First-principles data

## alpha-sodium disulfide
LDA results
hole mass (harmonic mean over directions): 1.019 m_e

## Al3 As2 In1 P2 (#25), -1.6% uniaxial strain along [100]
PBE results
hole mass (harmonic mean over directions): 0.250 m_e
energy relative to the unstrained cell: 2.014 meV/atom
uniaxial stress, positive in tension: -1.716 GPa

## h-boron nitride (#194), +1% biaxial strain in the (0001) plane
TPSS results
remark: doubtful
hole mass (harmonic mean over directions): 0.948 m_e

## As1 Nb2 O10 Ta1 (#38)
PBE results
remark: doubtful
hole mass (harmonic mean over directions): 2.374 m_e